{"formula": "InGaZnO4 with an amorphous structure", "case": "In atom (bonded to 5 O; to 6 O without the defect; 2.32 Å from the defect) at an O vacancy (charge 0; the missing O was bonded to 3 In and 1 Ga; nearest metals Ga at 1.8 Å, In at 2.0 Å, In at 2.3 Å, In at 2.6 Å and Ga at 3.6 Å)", "xc": "LAK on r2SCAN geometries", "remark": "such values missed their lab check, which had only other elements; a learned potential made the glass; it may ionize in a larger cell", "indium-115 quadrupolar coupling C_Q [MHz]": 256}
{"formula": "BHOH* → BH* + OH* on W(110)", "xc": "r2SCAN+rVV10//rev-vdW-DF2", "remark": "not checked against measurements", "reaction energy at infinite separation of the adsorbed species [eV]": -0.21}
{"formula": "(101) surface of α-cristobalite SiO2 with a single-silanol density of 4.9 nm⁻²", "case": "W atom (bonded to O and 4 F, and to O of the surface) of intact adsorbed WOF4, θ = 0.61 nm⁻²", "xc": "r2SCAN on r2SCAN+rVV10 geometries", "remark": "less sure, as electrons probably drifted into a level that the hole pulls down", "Bader charge of W with the core hole (hole charge included) [e]": 3.11, "ΔN_Bader of the adsorbate (core-hole state minus ground state, overestimates charge transfer)": 0.17}
{"formula": "hydroxylated monoclinic ZrO2(-111), with 4.5 bridging OH per nm²", "case": "C atom (in C6H5S; bonded to H and 2 C; one of 5 alike) of reacted PhSH (split into C6H5S (on Zr) and H (on O)), coverage 0.75 per nm²", "xc": "PBEsol ΔSCF on r2SCAN+rVV10 geometries", "remark": "not checked against measurements; other products may be lower", "core-level C 1s binding-energy shift (relative to C bonded to H and 2 C in gaseous PhSH, 1.39 and 1.40 Å from its heavy neighbours) [eV]": -1.37}
{"formula": "beta-Ga2O3", "sg": "C2/m", "case": "Cu on Ga's site, charge -1, spin 1/2, on the Ga site with 6 O at a mean 2.00 Å, about C1 symmetry", "xc": "DD-PBE0 on HSE06 geometries", "total spin population on the Cu atoms [electrons]": 0.81, "total spin population on the Ga atoms [electrons]": 0.01, "total spin population on the O atoms [electrons]": 0.19}
{"formula": "N2H4 adsorbate on dimerized Si0.5Ge0.5(100), 2×1 reconstruction, every dimer atom carrying exactly one H", "case": "non-dissociative adsorption, θ = 0.82 nm⁻²", "xc": "RPBE-D3//r2SCAN+rVV10", "remark": "not checked against measurements; one random arrangement of the alloy", "binding energy to the surface (negative if bound) [eV]": -0.29}
{"formula": "Mo3Al", "sg": "Pm-3n", "case": "interstitial O, under 1 bar of O2, if no compound forms", "xc": "DFT (r2SCAN)", "remark": "not checked against measurements", "log10 of the equilibrium concentration of dissolved O in atoms per host atom at 100 °C": -4.1, "log10 of the equilibrium concentration of dissolved O in atoms per host atom at 400 °C": -4.1, "log10 of the equilibrium concentration of dissolved O in atoms per host atom at 800 °C": -4.0}
{"formula": "ScCp3 adsorbed on bare Cu(111)", "case": "non-dissociative adsorption, θ = 1.14 nm⁻²", "xc": "rev-vdW-DF2", "remark": "the same calculation in r2SCAN+rVV10 missed its lab check; partly dissociated, with a bond stretched by over 18%", "binding energy to the surface (negative if bound) [eV]": -0.89}
{"formula": "gas-phase dissociative ionization e⁻ + SiCpF → SiF⁺ + Cp + 2 e⁻", "xc": "ωB97M-V//ωB97X-D3(BJ)", "remark": "not checked against measurements", "0 K thermochemical threshold energy [eV]": 10.51}
{"formula": "the aqueous cleavage of the Y-O bond of Y(OH)2(H2O)-OY(OH)2(H2O) (a cluster model of Y2O3) by HF", "case": "3 further explicit waters, etchant at 1 mol/L, a path on which the metal first binds the new group", "xc": "ωB97M-V/C-PCM//B3LYP-D4", "remark": "this method missed its lab check; the metal has fewer neighbors than in many solids, so may react far more easily than its film; the metal may hold too few waters; ωB97M-V's barriers on metals are below measured ones; forms with a further bridge, which can be much lower, were left out", "Gibbs free energy barrier at 25 °C (largest rise from the reactants or any preceding minimum) [kJ/mol]": 66.7, "per-bond log10 TST rate (rate in s⁻¹) for 1 M etchant at T = 25 °C": 1.1}
{"formula": "Si4O5N2 on a Si(001) substrate", "case": "Si dangling bond (backed by three Si, a centre of the Pb family) near the interface, 0.9 Å from interface 1 on the Si side", "xc": "TASK", "remark": "one site in one model; the same calculation in HSE06 failed its lab check", "(0/-1) charge transition level above the Si VBM [eV]": 0.94}
{"formula": "amorphous indium gallium zinc oxide with an atomic ratio of In:Ga:Zn = 2:1:2", "case": "In atom (bonded to 6 O at 2.10 to 2.35 Å), pristine, quenched model 4", "xc": "r2SCAN with semicore states", "remark": "such values missed their lab check, which had only other elements; a learned potential made the glass", "indium-115 quadrupolar coupling C_Q [MHz]": 182}
{"formula": "step from cyclo[C(CHCH)CHCHCHCH]* and O* (initial state) to cyclo[C(CHC)CHCHCHCH]* and OH* (final state) on the Ru(10-11) facet", "xc": "non-spin-polarized r2SCAN+rVV10//rev-vdW-DF2", "remark": "the same calculation in rev-vdW-DF2 missed its lab check; these minima needn't be the lowest", "forward E_b with the local minimum just ahead of the TS on the path as initial state [eV]": 0.551, "E_a,rev from the local minimum directly following the TS [eV]": 0.716}
{"formula": "amorphous indium gallium zinc oxide with an atomic ratio of In:Ga:Zn = 5:1:3", "case": "H atom (of a hydroxyl; nearest O at 0.983 and 1.88 Å; its O has In at 2.18 Å (which has 6 O), In at 2.20 Å (5 O), Zn at 2.33 Å (5 O)) at interstitial H (charge +1; as a hydroxyl; nearest metals In at 2.5 Å, In at 2.7 Å, Zn at 2.8 Å, In at 2.9 Å and In at 3.0 Å)", "xc": "HSE06 on r2SCAN geometries", "remark": "such values missed their lab check, which had only other elements; a learned potential made the glass", "²H C_Q [MHz]": 0.244, "EFG asymmetry parameter η": 0.02}
{"formula": "aluminum substituting for nickel at the Σ5 (210)[001] symmetric tilt grain boundary in fluorite NiSi2", "case": "solute coverage of one atom per 1.30 nm²", "xc": "RPBE", "remark": "not checked against measurements", "ΔE_seg for the lowest-energy segregation site, bulk NiSi2 substitutional reference (negative = attractive) [eV]": -1.59}
{"formula": "Ir", "sg": "#225", "case": "Ag_Ir at the ISF on the (111) plane", "xc": "RPBE on r2SCAN geometries", "remark": "not checked against measurements", "segregation energy at the site closest to the fault plane (negative = bound) [eV]": -0.231}
{"formula": "AlN(0001) slab in which three of every four top aluminum atoms carry NH2 and the fourth carries NH3", "case": "inhibitor layer of butylphosphonic acid (bound by BuPO3H2 → PC4H10O3* + H*), A = 1.00 nm² per cell", "xc": "HSE06-D3(BJ)//r2SCAN+rVV10", "remark": "r2SCAN+rVV10 missed its lab check on layers' densities and losses; the polar slab has an unscreened field; this layer may not form", "full-layer coverage, until sites run out or further molecules gain over 0.5 eV less than the first [molecules per nm²]": 4.0}
{"formula": "Si(100)-(2×1)-H phase with all dimers doubly occupied as H–Si–Si–H", "case": "band of the Si-H stretch of SiH bonded to three Si (4 modes per cell) at the reacting site before the step Si-H* + SiCl4 → Si-SiCl3* + HCl, in-plane cell area of 1.2 nm²", "xc": "DFT-PBEsol", "harmonic freq. (intensity-weighted avg.) [cm-1]": 2097}
{"formula": "amorphous In-Ga-Zn oxide (In:Ga:Zn = 2:1:3)", "case": "O atom (of a hydroxyl; neighbours Zn at 2.03 Å (which has 3 O), Zn at 2.08 Å (5 O), Zn at 2.09 Å (4 O), Zn at 2.20 Å (5 O); H at 1.059 Å; 1.06 Å from the defect) at interstitial H (charge -1; as a hydroxyl; nearest metals Zn at 2.3 Å, Zn at 2.4 Å, Zn at 2.5 Å, In at 2.5 Å and Zn at 2.7 Å)", "xc": "HSE06 ΔSCF on r2SCAN geometries", "remark": "a learned potential made the glass; it may ionize in a larger cell; metals trap two of the electrons, and in HSE06 such forms are almost never as stable as charge +1; includes a lasting rearrangement of the glass; without the cell's charged background, about 0.2 eV higher per unit of positive charge", "oxygen 1s core-level binding energy minus its mean value in the film without defects [eV]": -0.12}
{"formula": "aqueous cleavage of the Si-O bond of Si(CH2Cl)(OH)2-OSiH3 (a cluster model of a low-k film or a silane's monolayer) by OH⁻", "case": "with 3 extra explicit water molecules and 1 M etchant, via an associative route", "xc": "ωB97M-V/SMD//B3LYP-D4", "remark": "this method missed its lab check", "Gibbs energy change ΔG for forming the prereaction complex from the separated reactants at 25 °C [kJ/mol]": -13.0, "Gibbs free energy of the first transition state (Si-O bond formation and H transfer) relative to the separated reactants at 25 °C [kJ/mol]": 41.0, "ΔG(INT) vs. separated reactants (adduct, 25 °C) [kJ/mol]": 4.4, "ΔG of TS2 vs. separated reactants (Si–O cleavage, 25 °C) [kJ/mol]": 28.5, "Gibbs free energy of the product complex relative to the separated reactants at 25 °C [kJ/mol]": -14.8}
{"formula": "Ge-doped GaAs (F-43m, 6.9×10²⁰ cm⁻³, 3.12% of Ga sites substituted)", "case": "neutral dopants in a periodic supercell, undoped r2SCAN lattice parameters, without SOC", "xc": "LAK on r2SCAN geometries", "remark": "the same calculation in HSE06 missed its lab check; the sampled k-points may miss some valleys", "blue shift of the absorption edge of the undoped host at the same electron concentration in jellium [eV]": 0.636, "m*_e,opt of the undoped host at matched carrier density with jellium compensation [m0]": 0.211, "unscreened plasma energy ħω_p of the undoped host at the same electron density in jellium [eV]": 2.12}
{"formula": "amorphous indium gallium zinc oxide with an atomic ratio of In:Ga:Zn = 1:3:2", "case": "O atom (bonded to 2 In and 1 Ga; 3.53 Å from the defect) at interstitial H (charge +1; as a hydroxyl; nearest metals Zn at 2.4 Å, Ga at 2.4 Å, In at 2.7 Å, Zn at 3.1 Å and In at 3.1 Å)", "xc": "DFT (r2SCAN)", "remark": "such values missed their lab check; a learned potential made the glass", "¹⁷O QCC (C_Q) [MHz]": 5.20, "EFG asymmetry parameter η": 0.34}
{"formula": "hydrogenated amorphous silicon nitride (SiN:H) with 20% H (modelled as Si44N62H26)", "case": "reaction Si-H + CH3OH → Si-OCH3 + H2 of one molecule with one Si-H bond, at one 1.48 Å bond picked for a low transition state, with the attacked Si bonded to 1 H and 3 N, and the leaving H to 1 Si", "xc": "transition-state theory on r2SCAN+rVV10", "remark": "not checked against measurements; the glass is a bond-switching model; may be several orders of magnitude too high; no tunnelling or back reaction", "log₁₀ of the elementary-step rate constant in s⁻¹ once the molecule has reached the bond, at 25 °C": -12.2, "reaction rate per bond at 25 °C in equilibrium with a gas reservoir at 1 bar (log10 of the value in s⁻¹)": -12.2}
{"formula": "gas-phase ion-pair formation e⁻ + SnMe3(Me-amd) → SnMe3⁺ + Me-amd⁻ + e⁻", "case": "Me-amd: N,N'-dimethylacetamidinato", "xc": "PBE0-D3(BJ)//ωB97X-D3(BJ)", "remark": "not checked against measurements", "0 K thermochemical threshold energy [eV]": 7.72}